1. Ca$_{2}$CuFeO$_{3}$S(100) (space group P4/nmm), 5.6 Å slab: DFT (PBEsol) DOS within ~0.2 eV of E$_{F}$ 0.333 states/eV per atom, electron spin polarization in an energy window around E$_{F}$ -38.62 %, largest on-site spin moment 3.276 μB
2. W$_{4}$Ir$_{5}$Zn (space group P4/mmm), neutral Ir vacancy (site 2 of 3), pure-element reservoirs, 40-atom supercell: MACE-MPA-0 (machine-learned potential) defect formation energy 3.60 eV
3. RaI4 (space group P-1): DFT (PBEsol) E$_{f}$ -1.30 eV/atom
4. ruthenium monoboride (space group Immm), Fe-for-Ru substitution, 6.25% Fe doping: HSE06 hybrid DFT DOS within ~0.4 eV of E$_{F}$ 0.238 states/eV per atom
5. Ca$_{4}$FeNi$_{2}$C$_{5}$ (space group C2/m): PET-OMat-S (machine-learned potential) (remark: not the ground state) shear modulus (VRH average) 32.44 GPa, Young's modulus (Voigt–Reuss–Hill average) 85.08 GPa, Poisson's ratio (Voigt–Reuss–Hill average) 0.311, longitudinal wave velocity of the polycrystalline aggregate 5.883 km/s, isotropic aggregate V$_{S}$ 3.079 km/s, θ$_{D}$ from the mean sound velocity 407.7 K
6. Na$_{2}$SrSnI$_{6}$ (space group R3), Te-for-I substitution (site 1 of 2), site fraction 1/18: r2SCAN+D3(BJ) cell spin magnetic moment 1 μB, largest on-site spin moment 0.298 μB
7. Rb$_{3}$CoH$_{6}$(110) (space group Fm$\bar{3}$m), 6.0 Å slab: HSE06 hybrid DFT calculated band-gap energy 2.67 eV
8. Y$_{3}$AuAl$_{3}$Si$_{2}$ (space group P$\bar{6}$2m): DFT (PBEsol) stiffness matrix element C33 181.7 GPa, stiffness matrix element C44 82.79 GPa, Poisson's ratio (Voigt–Reuss–Hill average) 0.264, longitudinal wave velocity of the polycrystalline aggregate 5.404 km/s, isotropic aggregate V$_{S}$ 3.062 km/s, θ$_{D}$ from the mean sound velocity 378.0 K
9. Pd$_{4}$P(110) (space group I4$_{1}$/a), 3.6 Å slab: r2SCAN meta-GGA mean distance to the closest neighbouring atom 2.282 Å, slab thickness d between the centres of the outermost atoms 2.541 Å, shortest interatomic distance 2.262 Å
10. LaAg$_{3}$In$_{2}$ (space group P6$_{3}$/mmc), neutral La vacancy, pure-element reservoirs, 36-atom supercell: SevenNet-l3i5 (machine-learned potential) defect formation energy 2.42 eV
11. WCoNi$_{2}$(100) (space group I4/mmm), 7.0 Å slab: DFT-LDA DOS within ~0.2 eV of E$_{F}$ 1.154 states/eV per atom
12. BaMgBiH(100) (space group P4/nmm), 7.1 Å slab: EV93 conduction band minimum below the vacuum level 2.35 eV